DFT results

## HfCoAl2(1 3 0) slab (space group Cmcm), no spin
r2SCAN results
E_vac − EF: 4.19 eV

## Sc2Ru3In(02-21) slab (space group P-3m1)
r2SCAN results
E_vac − EF: 3.52 eV

## CoNiBe2(1 2 0) slab (space group Pmc2_1)
r2SCAN results
E_vac − EF: 4.94 eV

## Ca2Pd2Sn(1 1 -3) slab (space group C2/c)
r2SCAN results
E_vac − EF: 3.45 eV

## Cs2In2Sb2I (space group I4/mmm), (103) surface
r2SCAN+rVV10 results
E_vac − EF: 3.70 eV

## GeSi8As7(1 0 1) slab (space group P2/m)
r2SCAN results
E_vac − EF: 5.08 eV

## MnNiAs(1 1 0) slab (space group P4/nmm)
r2SCAN results
E_vac − EF: 4.59 eV

## MgCu2Si2(1 0 1) slab (space group I4/mmm)
PBEsol results
E_vac − EF: 3.74 eV

## Zr2Al4C5 (space group R-3m), (0001) surface
r2SCAN+D4 results
E_vac − EF: 4.25 eV

## ordered Hf0.5Zr0.5B2(11-24) slab (space group P6/mmm)
r2SCAN results
E_vac − EF: 3.86 eV

## Rb3Te(1 1 1) slab (space group Pnma)
r2SCAN results
E_vac − EF: 2.13 eV

## Nb3Cu(1 0 4) slab (space group P4/nmm)
r2SCAN results
E_vac − EF: 4.44 eV

## LiIr3O8(1 0 0) slab (space group Cmmm)
r2SCAN results
E_vac − EF: 6.63 eV

## HfCu4Si2 (space group P42/mnm), (210) surface
r2SCAN results
E_vac − EF: 4.39 eV

## Ni2NbAl (space group Fm-3m), (331) surface, no spin
r2SCAN results
E_vac − EF: 4.47 eV

## beta-Ta(1 1 0) slab (space group P4_2/mnm)
r2SCAN results
E_vac − EF: 4.20 eV
observed: Ta (Im-3m): work function = 4.8 eV (single crystal, (110) face, linear temperature fit extrapolated to 0 K, thermionic emission)

## TaC(01-18) slab (space group R-3m)
r2SCAN results
E_vac − EF: 4.23 eV
observed: TaC (Fm-3m): work function = 3.8 eV

## CaHf3B8 (space group P6/mmm), (0001) surface
r2SCAN results
E_vac − EF: 3.10 eV

## TaW2GeSi5(2 0 1) slab (space group C2)
r2SCAN results
E_vac − EF: 4.40 eV

## SrCu2Si2(1 1 2) slab (space group I4/mmm)
r2SCAN results
E_vac − EF: 3.86 eV

## LiRu7N(1 0 0) slab (space group Cmc2_1)
r2SCAN results
E_vac − EF: 1.64 eV

## Ta3Mo4Re2Fe (space group P4/mmm), (001) surface
r2SCAN results
E_vac − EF: 4.10 eV

## NaAlSbAs3(1 0 1) slab (space group Pnma)
r2SCAN+rVV10 results
E_vac − EF: 3.78 eV

## CsYFe4As4(0 0 1) slab (space group P4/mmm)
r2SCAN results
E_vac − EF: 0.79 eV